Calculated properties

According to optB88-vdW//r2SCAN+rVV10, HfCl4 adsorbed on a full inhibitor layer of octylphosphonic acid (bound by OctPO3H2 + OH* → PC8H18O3* + H2O; 4.1 per nm²) on amorphous SiO2 with 4.1 OH per nm² (1.45 nm² cell) (remark: not checked against measurements; one patch of a glass that a learned potential made; the slab has a lower form) has a molecular adsorption energy (negative if bound) of -0.64 eV.
At the r2SCAN+rVV10 level, trimethylaluminium adsorbed on a full inhibitor layer of aniline (bound by aniline → C6H6N* + ½ H2; 2.7 per nm²), less one molecule per cell, on pristine W(110) (1.48 nm² supercell) (remark: not checked against measurements) shows a molecular adsorption energy (negative if bound) of -2.08 eV.
According to rev-vdW-DF2//r2SCAN+rVV10, bis(ethylcyclopentadienyl)ruthenium adsorbed on a full inhibitor layer of (tert-butyl)(dimethylamino)dimethylsilane (bound by SiMe2(tBu)(NMe2) → SiC8H20N* + ½ H2; 1.9 per nm²) on pristine Ru(0001) (1.57 nm² supercell) (remark: not checked against measurements) has a molecular adsorption energy (negative if bound) of -0.75 eV.
At the RPBE//r2SCAN+rVV10 level, Si(NCO)4 adsorbed on bare Cu(111) (0.88 nm² cell) (remark: not checked against measurements) shows a molecular adsorption energy (negative if bound) of 0.54 eV.
At the HSE06-D3(BJ)//r2SCAN+rVV10 level, tris(cyclopentadienyl)lanthanum adsorbed on a full inhibitor layer of aniline (bound by aniline + OH* → C6H6N* + H2O; 4.2 per nm²) on amorphous HfO2 with 6.7 OH per nm² (1.19 nm² cell) (remark: not checked against measurements; one patch of a glass that a learned potential made) shows a molecular adsorption energy (negative if bound) of -0.93 eV.
At the rev-vdW-DF2//r2SCAN+rVV10 level, Mo(CO)6 adsorbed on a full inhibitor layer of methanesulfonic acid (bound by MeSO3H → CH3SO3* + ½ H2; 5.6 per nm²) on bare TiN(100) (1.78 nm² cell) (remark: not checked against measurements) shows a molecular adsorption energy (negative if bound) of -0.29 eV.